| Crystal | Symmetry | Case | Method | Remark | Result |
|---|---|---|---|---|---|
| Pt5InSi | P4/mmm | (112) surface | r²SCAN | - | work function Φ 5.1 eV |
| 1T-SnSe<sub>2</sub> | P-3m1 | - | G0W0@r²SCAN (with r²SCAN's spin-orbit coupling added) | - | calculated minimum direct band gap (G0W0+SOC) 1.62 eV; lowest direct bandgap relative to the fundamental bandgap (one-shot GW with spin-orbit interaction) 0.55 eV |
| SbTe<sub>2</sub>Se<sub>6</sub> | P-1 | - | r²SCAN+rVV10 | - | net spin moment 0.0 μB/atom |
| LuAP (LuAlO<sub>3</sub>) | - | - | r²SCAN (on a learned potential's structures, which DFT didn't relax again where its forces were small, with any size correction from that potential's own relaxations) | - | lowest energy barrier for long-range migration of interstitial H 0.503 eV |
| full-Heusler Ni<sub>2</sub>ZrSn | - | - | r²SCAN | - | G-modulus 54 GPa; tensile modulus 147 GPa |
| Li<sub>4</sub>SrN<sub>2</sub> | I4<sub>1</sub>/amd | - | r²SCAN | - | compression modulus 57 GPa |
| Sc<sub>5</sub>O<sub>7</sub> | C2/m | (20-1) surface plane | r²SCAN | - | work function Φ 3.0 eV |
| TlCdCl<sub>3</sub> | Pnma | (111) surface plane | r²SCAN+rVV10 | - | surface energy γ 0.4 J/m2 |
| PtGeS | Pca2<sub>1</sub> | - | r²SCAN | - | acceptor ionisation energy in the hydrogen-like model 14.9 meV; effective acceptor Bohr radius a<sub>A</sub> 22.9 Å; hydrogenic donor binding energy 8.1 meV; effective Bohr radius of a hydrogenic donor 43.2 Å; static dielectric constant for point-charge screening 20.7 |
| HoNiSb2 | P4/nmm | - | r²SCAN | - | mean formation energy of a set of vacancies 0.47 eV |
| Sr8Cu8BrF31 | Cm | - | r²SCANh | the magnetic order is undecided | net spin moment 0.0 μB/atom |
| LaBi3Fe4O12 | Pm | neutral O vacancy | r²SCAN+U | - | total magnetic moment change ΔM upon vacancy formation 0.00 μB |
| FeCoSi<sub>2</sub> | P2<sub>1</sub> | (10-1) surface plane | r²SCAN | - | surface energy γ 2.2 J/m2 |
| Ca<sub>4</sub>As<sub>2</sub>S | I4/mmm | - | HSE06 | - | net spin moment 0.0 μB/atom |
| RbAg15Ga16Se24S8 | P1 | - | HSE06 | - | calculated E<sub>gap</sub> with SO coupling 1.59 eV; theoretical density 5.24 g/cm³; energy relative to competing phases 23 meV atom⁻¹ |
| Cs2TiW3O12 | R-3m | - | HSE06 | - | calculated lowest direct bandgap 3.97 eV |
| scheelite-type CaZnF<sub>4</sub> | - | - | r²SCAN | - | heat of formation -3.4 eV atom⁻¹ |
| Ti<sub>2</sub>NbCo<sub>3</sub> | Imma | - | r²SCAN | - | elongation of the Wulff shape 1.02; particle flatness (Wulff model) 1; average surface energy of the equilibrium crystal shape 2.44 J/m2; 5 nm particle formation energy -0.036 eV atom⁻¹; particle sphericity from the Wulff construction 0.94 |
| Bi<sub>2</sub>Si<sub>2</sub>O<sub>7</sub> | C2/m | (010) surface plane | r²SCAN | - | depth of the valence band maximum below the vacuum level in semilocal DFT 5.56 eV; semi-local DFT electron affinity (EA) 2.81 eV |
| LaSbO<sub>4</sub> | C2/c | (021) surface plane | r²SCAN | - | surface energy γ 0.9 J/m2 |
| Zn<sub>12</sub>HfGe<sub>5</sub>O<sub>24</sub> | P1 | (21-3) surface plane | r²SCAN | may be polar | surface energy γ 1.1 J/m2 |
| CuZnS<sub>2</sub> | I-42d | - | r²SCAN | - | G-modulus 21 GPa; tensile modulus 57 GPa |
| BaZrTe3 | Pnma | - | r²SCAN | - | G-modulus 19 GPa; tensile modulus 48 GPa |
| ZnAlPS | Pmn21 | - | r²SCAN+rVV10 | - | net spin moment 0.0 μB/atom |
| Sc<sub>2</sub>Co<sub>3</sub>Si | P6<sub>3</sub>/mmc | - | r²SCAN+rVV10 | - | net spin moment 0.0 μB/atom |
| zinc-blende AlN | - | - | HSE06 with spin-orbit coupling where it matters, averaged at 300 K, over all directions | - | direction-averaged hole mass from HSE06 1.37 m_e |
| Ag<sub>5</sub>Sn<sub>2</sub> | C2/c | - | r²SCAN | - | net spin moment 0.0 μB/atom |
| In<sub>2</sub>AsSe | P4/mmm | - | r²SCAN+rVV10 | - | G-modulus 40 GPa; tensile modulus 101 GPa |
| Sr<sub>2</sub>CaO<sub>3</sub> | P-3m1 | - | r²SCAN+rVV10 | - | calculated band gap E<sub>g</sub> 3.8 eV |
| Ba<sub>2</sub>TaN<sub>3</sub> | C2/c | - | the study of doping limits (r²SCAN+rVV10, against HSE06's band edges) | - | n-type Fermi-level pinning position below the conduction band edge -0.55 eV |
| Fe<sub>4</sub>Al<sub>3</sub>Ge | P4/mmm | (001) surface plane | r²SCAN | - | work function Φ 5.0 eV |
| AgHg<sub>2</sub>InTe<sub>4</sub> | I-42m | - | r²SCAN+rVV10 | - | average volume per atom 34 A^3/atom |